Computed values

a-SiO2 with 4.1 surface OH sites per nm², band of the Si-O stretch of OH bonded to Si (mixed with the motion of the slab's own bonds; the lower in wavenumber of 2 such; one mode per cell) at the reacting site before the step O-H* + SiCl4 → O-SiCl3* + HCl, computational cell 1.5 nm² in area by GGA-PBEsol (remark: one small patch, and a learned potential made the glass) → mean length of the stretching bonds 1.646 Å
otherwise Cl-covered Si(001)-2×1, band of the Si-Cl stretch of Cl bonded to Si (one mode per cell) at the reacting site after the step AsCl3(g) → AsCl2* + Cl* (at the two atoms of one dimer (bare Si and bare Si)), 2.4 nm² cell by r2SCAN+rVV10 (remark: the product may have lower forms) → mean length of the stretching bonds 2.056 Å, Cartesian force constant between the bond's two atoms (along the bond) 14.9 eV/Å²